First-principles data

| formula | space group | functional | f-electron excitation energy to the unoccupied bands in the Hubbard-I approximation [eV] |
|---|---|---|---|
| YbTiN2 | R-3m | DFT-PBEsol | 5.4 |